| Formula | System | Functional | Remark | Zr 3d5/2 core-electron binding energy (CEBE) from the adsorbate-free substrate's vacuum level on a scale anchored to one measured line [eV] |
|---|---|---|---|---|
| hydroxylated monoclinic ZrO2(-111) surface (4.5 bridging OH/nm²) | surface Zr atom (bonded to 6 O, and to N of the adsorbate; 1.8 Å below the adsorbate-free surface's top heavy atom) beside intact adsorbed aniline, areal coverage of 0.75 per square nanometer | HSE06 ΔSCF on r2SCAN+rVV10 geometries | its lab check passed, but had no case like this; its calibration, in a metal, may not carry over; a bond of the surface opens; less sure for a transition metal in a compound | 186.09 |